gas-phase dissociative electron attachment e⁻ + OPh → Ph⁻ + O, parent molecule: phenoxyl radical; B2GP-PLYP-D3(BJ)//ωB97X-D3(BJ) (remark: not checked against measurements; spin-contaminated); thermochemical threshold energy at 0 K: 4.14 eV
amorphous phase of In-Ga-Zn-O with 4:1:1 cation stoichiometry, O atom (bonded to 2 In and 2 Zn; 2.83 Å from the defect) at interstitial H (charge -1; as H on metal; nearest metals Zn at 1.7 Å, Ga at 1.7 Å, Zn at 2.3 Å, Zn at 2.7 Å and Ga at 3.1 Å); r2SCAN (remark: not checked against measurements; a learned potential made the glass; usually not the lowest form at this charge; without the cell's charged background, about 0.2 eV higher per unit of positive charge; with the core hole its sign may differ); initial-state O 1s binding-energy shift (relative to its element's mean in the defect-free film): 0.28 eV; initial-state O 1s binding-energy shift (relative to the same atom without the defect): 0.15 eV
amorphous gallium-zinc oxide (5:1 Ga:Zn), O atom (bonded to 3 Ga; 3.05 Å from the defect) (the higher in coupling of 2 such) at an O vacancy holding one H (charge +1; as H on metal; the missing O was bonded to 2 Ga and 2 Zn; nearest metals Ga at 1.9 Å, Zn at 2.0 Å, Zn at 2.3 Å, Ga at 2.4 Å and Ga at 3.2 Å); LAK on r2SCAN geometries (remark: such values missed their lab check; a learned potential made the glass); quadrupole coupling C_Q of ¹⁷O: 5.55 MHz
Sc4Ir7Ge6 (space group Im-3m), r2SCAN lattice parameters and atomic positions; PBEsol + Boltzmann transport with a constant mean free path (remark: not checked against measurements); transverse orbital magnetoresistance Δρ/ρ (averaged over three axes, with field times mean free path at 100 T nm): 0.61 %; transverse orbital magnetoresistance Δρ/ρ (averaged over three axes, with field times mean free path at 1000 T nm): 21 %; longitudinal orbital magnetoresistance Δρ/ρ (averaged over three axes, with field times mean free path at 100 T nm): 0.36 %; longitudinal orbital magnetoresistance Δρ/ρ (averaged over three axes, with field times mean free path at 1000 T nm): 9.3 %
Si, carbon on a lattice site complexed with interstitial hydrogen, charge +1, C3v symmetry, local vibrational mode: the 3rd highest of 4, 2-fold degenerate; HSE06 at r2SCAN's lattice; harmonic wavenumber (64-site cell): 625 cm-1
amorphous In-Ga-Zn oxide (In:Ga:Zn = 2:1:1), O atom (bonded to 2 In and 1 Ga; to 2 In and 2 Ga without the defect; 3.48 Å from the defect) at interstitial H (charge +1; as a hydroxyl; nearest metals In at 2.7 Å, In at 2.7 Å, In at 2.8 Å, In at 3.2 Å and Ga at 3.4 Å); LAK on r2SCAN geometries (remark: such values missed their lab check; a learned potential made the glass; the sign means little, as η is near 1); quadrupole coupling C_Q of ¹⁷O: -3.82 MHz
hexagonal WC (space group P-6m2), single-crystalline, specularity parameter p = 0, average over crystal orientations; RPBE + a Boltzmann size-effect model (remark: not checked against measurements; its bulk resistivity comes from a calculation that missed its lab check); thin-film resistivity at 295 K (5 nm thick): 38.2 μΩ cm; thin-film resistivity at 295 K (10 nm thick): 26.5 μΩ cm; thin-film resistivity at 295 K (20 nm thick): 19.9 μΩ cm; thin-film resistivity at 295 K (50 nm thick): 15.7 μΩ cm
CF2 adsorbed on a bare CoSi2(111) slab with a Si-Co-Si surface trilayer, molecular adsorbate, areal density 0.91 nm⁻²; rev-vdW-DF2 (remark: at best metastable, as a reacted form is lower in r2SCAN+rVV10); shortest bond from adsorbate C to surface Co: 1.98 Å
gaseous Ru(OH), name: hydroxoruthenium; CCSD(T)//ωB97X-D3(BJ) (remark: not checked against measurements; a ground state's spin is unsure; not a one-electron transition, so may not be a spectrum's first strong band); anion vertical detachment energy: 1.28 eV
V + Zn system (two neutral atoms in free space), spin-polarized (unrestricted), lowest state found; scalar-relativistic r2SCAN; expectation value of S² (1.2 Å apart): 8.76; expectation value of S² (1.3 Å apart): 8.76; expectation value of S² (1.4 Å apart): 8.76; expectation value of S² (1.5 Å apart): 8.77; expectation value of S² (1.6 Å apart): 8.78; expectation value of S² (1.8 Å apart): 8.79
clean Ru(0001), Si atom (bonded to H and 3 Cl) of intact adsorbed SiHCl3, surface coverage 0.99 nm⁻²; r2SCAN on r2SCAN+rVV10 geometries (remark: at best metastable, as a reacted form is lower); Bader charge of Si (ground state): 2.79 e; Bader charge of Si (with the core hole, counting its charge): 1.78 e; adsorbate's gain of Bader electrons with the core hole (which overstates the charge transfer): 0.88
H_i in a melt-quenched a-InGaZnO4 model, dT/dt = -270 K/ps during the quench, sample #3 (168 atoms), Fermi level at the CBM, relative to ½H2; HISS (remark: a learned potential made the glass; not checked against measurements; includes a lasting rearrangement of the glass); formation energy at the most stable site (charge -1, as a hydroxyl beside two trapped electrons): -0.11 eV